Simulation summary

| formula | symmetry | theory | result |
|---|---|---|---|
| tetragonal Ti3TaIr2 | P4/mmm, #123 | r2SCAN | N(EF) including spin-orbit coupling 0.64 per eV per atom; E_coh (SOC) 6.37 eV per atom |
| trigonal AuNb2Se4 | P3m1, #156 | r²SCAN+rVV10 | N(EF) including spin-orbit coupling 0.48 per eV per atom |
| W2MnNi9 | P4/mmm | r2SCAN | N(EF) including spin-orbit coupling 0.83 per eV per atom; E_coh (SOC) 4.98 eV per atom |
| tetragonal VPt9Al2 | P4/mmm, #123 | r2SCAN | N(EF) including spin-orbit coupling 0.59 per eV per atom; E_coh (SOC) 5.50 eV per atom |
| orthorhombic BaSr2Ga2Sn2 | Immm, #71 | r2SCAN | N(EF) including spin-orbit coupling 0.28 per eV per atom |
| tetragonal LaPtGa2Ge | I4mm, #107 | r2SCAN | N(EF) including spin-orbit coupling 0.27 per eV per atom |
| Zr5Pt | P4/mmm | r2SCAN | N(EF) including spin-orbit coupling 1.08 per eV per atom; E_coh (SOC) 5.86 eV per atom |
| CrTe5 | P2/m | r²SCAN+rVV10 | N(EF) including spin-orbit coupling 0.26 per eV per atom |
| tetragonal PtAg4Zn5 | P4/mmm, #123 | r2SCAN | N(EF) including spin-orbit coupling 0.26 per eV per atom |
| monoclinic Pt4AuIn | P2_1/m, #11 | r2SCAN | N(EF) including spin-orbit coupling 0.60 per eV per atom |
| orthorhombic Ag4Au3Zn | Immm, #71 | r2SCAN | N(EF) including spin-orbit coupling 0.28 per eV per atom |
| monoclinic Ti2TaTe6 | C2/m, #12 | r²SCAN+rVV10 | N(EF) including spin-orbit coupling 0.50 per eV per atom |
| hexagonal NdPtIn | P-62m, #189 | r2SCAN | N(EF) including spin-orbit coupling 0.75 per eV per atom |
| Rb2CuAmCl6 | C2/m | r²SCAN+rVV10 | N(EF) including spin-orbit coupling 0.39 per eV per atom |
| Sc5W2C7 | Cmmm | r2SCAN | N(EF) including spin-orbit coupling 0.20 per eV per atom; E_coh (SOC) 6.90 eV per atom |
| cubic PaFe3B | Pm-3m, #221 | r2SCAN | N(EF) including spin-orbit coupling 0.29 per eV per atom |